Q: What does GGA-PBEsol give for a (11-20) slab of theta-TaN (space group P-6m2, No. 187) (film 5.8 angstroms in thickness)?
A: The N(E) within ~0.2 eV of E_F is 0.562 states/eV per atom.

Q: What does r2SCAN+rVV10 give for a (11-20) slab of ZrWTi2C4 (space group R-3m, No. 166) (film 4.7 angstroms in thickness)?
A: The N(E) within ~0.2 eV of E_F is 0.470 states/eV per atom.

Task: estimate the GGA-PBEsol result for a (111) slab of NiTi2 (space group Fm-3m, No. 225) (film 6.7 angstroms in thickness).
Answer: N(E) within ~0.2 eV of E_F 2.033 states/eV per atom

Task: estimate the GGA-PBE result for a (110) slab of TiVMnCo (space group P4mm, No. 99) (film 8.3 angstroms in thickness).
Answer: N(E) within ~0.2 eV of E_F 0.817 states/eV per atom and maximum local spin moment 0.002 Bohr magnetons